r²SCAN gives Zn2AuRu (P4/mmm) an a-axis length of 4.113 Å and a cell parameter along the c axis of 3.375 Å.

r²SCAN predicts that aluminum-site gallium in ZnAl2Se4 (zinc aluminum selenide) (I41/amd) (1 in 8) has an a-axis length of 7.503 Å, a cell parameter along the c axis of 10.60 Å, an average distance from the dopant site to its 6 nearest neighbors of 2.585 Å and a relative change in volume per atom of 0.389 %.

HSE06 gives selenium-site sulfur in Bi2O2Se (bismuth oxyselenide) (I4/mmm) (1 in 5) an a-axis length of 3.866 Å, a cell parameter along the c axis of 12.19 Å, an average distance from the dopant site to its 20 nearest neighbors of 3.518 Å and a relative change in volume per atom of -0.952 %.

r²SCAN gives sulfur-site chlorine (6-fold site) in ZrSc6S8 (Fm-3m) (1 in 32) an a-axis length of 10.39 Å, an average distance from the dopant site to its 6 nearest neighbors of 2.761 Å and a relative change in volume per atom of 0.416 %.

r²SCAN gives In2Ir2Sr (I4/mmm) an a-axis length of 4.505 Å, a cell parameter along the c axis of 11.07 Å, a volumetric mass density of 10.37 g/cm³, a mean nearest-neighbor separation of 2.746 Å and a minimum interatomic distance of 2.424 Å.

r²SCAN predicts that MgP2 (Pna21) has an a-axis length of 9.848 Å, a lattice constant b of 5.370 Å and a cell parameter along the c axis of 5.242 Å.

r²SCAN gives a substitutional tin atom in hexagonal close-packed aluminum (1 in 48) an a-axis length of 2.828 Å, a cell parameter along the c axis of 4.697 Å, an average distance from the dopant site to its 12 nearest neighbors of 2.925 Å and a relative change in volume per atom of 1.566 %.

r²SCAN predicts that indium-site aluminum in ordered YSc1.5In0.5N3 (P4mm) (1 in 4) has an a-axis length of 3.294 Å, a cell parameter along the c axis of 13.99 Å, an average distance from the dopant site to its 6 nearest neighbors of 2.241 Å and a relative change in volume per atom of -1.067 %.

r²SCAN gives silver-site tellurium in wurtzite-stannite SnHgAg2Se4 (1 in 8) an a-axis length of 8.496 Å, a lattice constant b of 7.475 Å, a cell parameter along the c axis of 7.180 Å, an average distance from the dopant site to its 4 nearest neighbors of 3.094 Å and a relative change in volume per atom of 1.043 %.

r²SCAN predicts that zirconium-site hafnium in ZnPtIrZr (I-4m2) (1 in 8) has an a-axis length of 4.141 Å, a cell parameter along the c axis of 7.412 Å, an average distance from the dopant site to its 12 nearest neighbors of 2.818 Å and a relative change in volume per atom of -0.208 %.

GGA-PBEsol gives a (110)-oriented film of InPtY2 (about 10 Å thick (on the ordered crystal's own axes)) an a-axis length of 4.920 Å, a lattice constant b of 7.641 Å, a mean nearest-neighbor separation of 2.933 Å and a thickness t measured between outermost atomic centres of 7.518 Å.

HSE06 predicts that tin-site hafnium in Ca2SnO4 (calcium orthostannate) (Pbam) (1 in 4) has an a-axis length of 5.732 Å, a lattice constant b of 9.770 Å, a cell parameter along the c axis of 3.263 Å, an average distance from the dopant site to its 6 nearest neighbors of 2.109 Å and a relative change in volume per atom of 0.294 %.

r²SCAN predicts that iridium-site iron in IrGe4 (P3121) (1 in 6) has an a-axis length of 6.210 Å, a cell parameter along the c axis of 7.771 Å, an average distance from the dopant site to its 8 nearest neighbors of 2.454 Å and a relative change in volume per atom of -1.136 %.

r²SCAN predicts that Zn2Pd9Hf (P4/mmm) has an a-axis length of 3.924 Å and a cell parameter along the c axis of 11.69 Å.

r²SCAN predicts that Sn substituting for V in V2W3N5 (P-6m2) (1 in 8) has an a-axis length of 2.831 Å, a cell parameter along the c axis of 14.09 Å, an average distance from the dopant site to its 6 nearest neighbors of 2.239 Å and a relative change in volume per atom of 2.436 %.

r²SCAN gives palladium-site tungsten in kotulskite (palladium monotelluride) (1 in 16) an a-axis length of 4.187 Å, a cell parameter along the c axis of 5.743 Å, an average distance from the dopant site to its 8 nearest neighbors of 2.797 Å and a relative change in volume per atom of 0.324 %.

r²SCAN gives cobalt-site beryllium in delafossite CoPdO2 (R-3m) (1 in 7) an a-axis length of 2.804 Å, a cell parameter along the c axis of 17.66 Å, an average distance from the dopant site to its 6 nearest neighbors of 1.828 Å and a relative change in volume per atom of -2.011 %.

HSE06 gives a two-dimensional structure of ordered WS1.5Te0.5 an a-axis length of 3.247 Å, a lattice constant b of 5.585 Å and a thickness t measured between outermost atomic centres of 3.481 Å.

r²SCAN gives Ni2Mo (I4/mmm) an a-axis length of 2.595 Å, a cell parameter along the c axis of 10.79 Å, a volumetric mass density of 9.754 g/cm³, a mean nearest-neighbor separation of 2.510 Å and a minimum interatomic distance of 2.468 Å.

GGA-PBEsol gives hexagonal close-packed nickel an a-axis length of 2.447 Å, a cell parameter along the c axis of 4.014 Å, a volumetric mass density of 9.367 g/cm³, a mean nearest-neighbor separation of 2.447 Å and a minimum interatomic distance of 2.447 Å. In the lab, it shows a = 2.495, c = 4.048 Å (hcp, 298 K). In the lab, Ni (Fm-3m) shows a density of 8.9 g/cm³ (fibre).

GGA-PBEsol gives HgSnS (P-1) an a-axis length of 3.967 Å, a lattice constant b of 6.296 Å and a cell parameter along the c axis of 6.829 Å.

GGA-PBEsol predicts that mercury-site gallium (site 1 of 2) in ZrHg3S2Cl6 (P21/c) (1 in 6) has an a-axis length of 6.475 Å, a lattice constant b of 7.209 Å, a cell parameter along the c axis of 13.31 Å, an average distance from the dopant site to its 2 nearest neighbors of 2.514 Å and a relative change in volume per atom of -4.597 %.

GGA-PBEsol predicts that cobalt-site iron (next to 9 Co and 3 Ni) in NiCo3 (P-6m2) (8.33% Fe) has an a-axis length of 2.452 Å, a cell parameter along the c axis of 7.966 Å, an average distance from the dopant site to its 12 nearest neighbors of 2.454 Å and a relative change in volume per atom of 0.145 %.

r²SCAN predicts that tin-site scandium (10-fold site) in Sn3Pt2 (P63/mmc) (16.7% Sc) has an a-axis length of 4.352 Å, a cell parameter along the c axis of 13.00 Å, an average distance from the dopant site to its 10 nearest neighbors of 3.021 Å and a relative change in volume per atom of -1.236 %.